Simulation summary

At the r2SCAN level, Zn diffusing by the vacancy mechanism in zirconium carbide ZrC [Fm$\bar{3}$m] (Zr-site substitutional–vacancy pair, vacancy also on the Zr site) shows a QTAIM (Bader) net atomic charge of Zn at the saddle point of 0.61 e, a m_Zn at the TS of 0 μB, a saddle-point relaxation volume of 5.5 Å3 and a closest Zn-C contact in the saddle-point configuration of 2.17 Å.
At the r2SCAN level, Zn interstitial migration in niobium carbide NbC [Fm$\bar{3}$m] shows a QTAIM (Bader) net atomic charge of Zn at the saddle point of 0.44 e, a m_Zn at the TS of 0 μB, a saddle-point relaxation volume of 19.6 Å3, a closest Zn-C contact in the saddle-point configuration of 1.83 Å and a closest Zn-Nb contact in the saddle-point configuration of 2.21 Å.
According to r²SCAN on r²SCAN+rVV10 geometries, a surface Zn atom (bonded to H and 3 O; 0.3 Å above the adsorbate-free surface's top heavy atom) beside reacted GeH4 (split into GeH3 (on O) and H (on Zn)) on bare wurtzite ZnO(10-10) (coverage 0.75 per nm²) (remark: other products may be lower) has a ground-state q$_{Bader}$(Zn) of 1.03 e and a Zn Bader charge (core-hole state, incl. hole charge) of 1.63 e.
According to r2SCAN, Zn interstitial migration in titanium silicide TiSi [Pnma] (lattice constants b < c < a) has a Bader charge on Zn in the most stable configuration of -0.69 e, a m_Zn, lowest-energy state of 0 μB, a relaxation volume in the lowest-energy state of 17.2 Å3, a d$_{min}$(Zn-Ti) in the lowest-energy configuration of 2.33 Å and a d$_{min}$(Zn-Si) in the lowest-energy configuration of 2.34 Å.